formula	symmetry	case	functional	result
WTi7C6N2	Pm	substitutional molybdenum impurity at the titanium site (site 1 of 7), substitution level 1/14	hybrid DFT (HSE06)	density of states N(E) averaged over approximately EF ± 0.4 eV 0.261 states/eV per atom
BiInTi4N2	P-6m2	-	DFT (r2SCAN)	cell parameter a 3.212 Å; lattice parameter c 13.44 Å
Ir7NiGe4	C2/m	-	SevenNet-l3i5 (machine-learned potential)	ΔEf -0.13 eV/atom
Nb2W5Mo5	C2/m	neutral Nb vacancy, 36-atom cell, from the pure elements	DFT (PBEsol)	E_form 3.93 eV
NbRbI4Cl2	P-1	-	DFT (PBEsol)	transverse sound velocity vt of the polycrystalline aggregate 1.075 km/s; Debye temperature from elastic wave velocities 109.2 K
FeNi3	P4/mmm	(1 1 0) slab, 5.2-Å-thick slab	DFT (PBEsol)	average nearest-neighbour interatomic distance 2.422 Å; height difference between the highest and lowest nuclei in the film 3.554 Å; minimum nearest-neighbour distance 2.409 Å
indium gallium zinc oxide	R3m	-	DFT (r2SCAN)	volume per atom 11.7 Å³ per atom
Zn2GeTe4	I-42m	(1 0 1) slab, 21.3-Å-thick slab	HSEsol	valence band maximum below the vacuum level 5.69 eV